First-principles data

With r²SCAN+U and HSE06, we obtain for La3VO5(OH)3 (space group P21/m) a static relative permittivity of 16.
With r²SCAN+U and HSE06, we obtain for Ni2FeTaO6 (space group R3) a static relative permittivity of 19.
Calculations on perovskite CuSeO3 with r²SCAN and HSE06 yield a static relative permittivity of 10.
Calculations on Y2InSbO7 (space group Imma) with DFT (r2SCAN) yield a static relative permittivity of 19.
Calculations on AgCuMgF6 (space group P-31c) with r²SCAN and HSE06 yield a static relative permittivity of 11.
Calculations on Ba2BiSbO6 (space group C2/m) with DFT (r2SCAN) yield a static relative permittivity of 30.
Calculations on Ca3N2 (space group C2/m) with DFT (r2SCAN) yield a static relative permittivity of 20.
With r²SCAN+U and HSE06, we obtain for Ni3VO4(AsO4) (space group C2/m) a static relative permittivity of 9.
With r²SCAN and HSE06, we obtain for CuMgP2O7 (space group P-1) a static relative permittivity of 7.
With r²SCAN and HSE06, we obtain for Ag2CuAlO4 (space group P2/m) a static relative permittivity of 11.
With PBEsol+U, we obtain for SrLa2IrO6 (space group P21/c) a static relative permittivity of 23.
Calculations on Mg4Mo2O9 (space group C2/c) with r²SCAN+U and HSE06 yield a static relative permittivity of 14.